crystal	case	theory	mean bond distance of the stretching bonds [Å]
α-cristobalite SiO2(101) with 4.9 single silanols per nm²	band of the symmetric C-H stretch of CH3 bonded to Si (3 modes per cell) at the reacting site before the step O-SiMe3* + MoO2Cl2 → O-MoO2Cl* + SiMe3Cl (earlier: SiMe3(NMe2) binds at O-H and loses NMe2 as HNMe2), 1.6 nm² cell	rev-vdW-DF2	1.103